DFT results

Task: estimate the LAK on r2SCAN geometries result for an O atom (bonded to 2 In and 1 Ga; to 3 In and 1 Ga without the defect; 1.81 Å from the defect) at interstitial H (charge +1; as a hydroxyl; nearest metals Ga at 2.4 Å, In at 2.4 Å, Ga at 2.6 Å, Ga at 2.6 Å and In at 2.8 Å) in amorphous oxide of In and Ga in the atomic ratio 2:1 (remark: such values missed their lab check; a learned potential made the glass; includes a lasting rearrangement of the glass).
Answer: quadrupole coupling C_Q of ¹⁷O -3.09 MHz

Q: What does DFT (r2SCAN) give for an O atom (bonded to 1 In, 2 Ga and 1 Zn at 1.86 to 2.33 Å) in In-Ga-Zn oxide (amorphous, 1:4:1 metal atomic ratio) (undefected host, quenched structure no. 1) (remark: such values missed their lab check; a learned potential made the glass)?
A: The quadrupole coupling C_Q of ¹⁷O is -3.40 MHz and the field-gradient asymmetry η is 0.72.

Task: estimate the LAK on r2SCAN geometries result for an O atom (bonded to 1 In and 2 Ga at 1.85 to 2.19 Å) in low-density amorphous InGaZnO4 (5.53 g/cm³) (undefected host, quenched structure no. 1) (remark: such values missed their lab check; a learned potential made the glass).
Answer: quadrupole coupling C_Q of ¹⁷O 6.52 MHz

Q: What does LAK on r2SCAN geometries give for an O atom (bonded to 4 In at 2.07 to 2.33 Å) in amorphous In2O3 (defect-free, quenched sample 4) (remark: such values missed their lab check; a learned potential made the glass)?
A: The quadrupole coupling C_Q of ¹⁷O is 1.36 MHz.

Q: What does DFT (r2SCAN) give for an O atom (bonded to 1 In, 1 Ga and 2 Zn; 3.08 Å from the defect) at an O vacancy holding one H (charge -1; as H on metal; the missing O was bonded to 4 In; nearest metals Ga at 1.7 Å, In at 1.7 Å, In at 1.8 Å, In at 3.2 Å and Zn at 3.6 Å) in In-Ga-Zn oxide (amorphous, 4:1:1 metal atomic ratio) (remark: such values missed their lab check; a learned potential made the glass; it may ionize in a larger cell; metals trap two of the electrons, and in HSE06 such forms are almost never as stable as charge +1)?
A: The quadrupole coupling C_Q of ¹⁷O is 2.89 MHz and the field-gradient asymmetry η is 0.62.

Q: What does LAK on r2SCAN geometries give for an O atom (bonded to 1 In and 2 Ga at 1.83 to 2.14 Å) in In-Ga-Zn oxide (amorphous, 2:2:1 metal atomic ratio) (undefected host, quenched structure no. 7) (remark: such values missed their lab check; a learned potential made the glass; the sign means little, as η is near 1)?
A: The quadrupole coupling C_Q of ¹⁷O is -4.77 MHz.

Task: estimate the r2SCAN with semicore states result for an O atom (bonded to 2 In, 1 Ga and 1 Zn at 1.87 to 2.37 Å) in In-Ga-Zn oxide (amorphous, 2:1:2 metal atomic ratio) (undefected host, quenched structure no. 4) (remark: such values missed their lab check; a learned potential made the glass).
Answer: quadrupole coupling C_Q of ¹⁷O -2.61 MHz

Task: estimate the DFT (r2SCAN) result for an O atom (bonded to 1 Ga and 3 Zn; 2.87 Å from the defect) at interstitial H (charge -1; as a hydroxyl; nearest metals Zn at 2.4 Å, Zn at 2.4 Å, Zn at 2.6 Å, Zn at 2.6 Å and Zn at 2.7 Å) in amorphous oxide of Ga and Zn in the atomic ratio 1:5 (remark: such values missed their lab check; a learned potential made the glass; metals trap two of the electrons, and in HSE06 such forms are almost never as stable as charge +1; includes a lasting rearrangement of the glass).
Answer: quadrupole coupling C_Q of ¹⁷O -1.73 MHz and field-gradient asymmetry η 0.74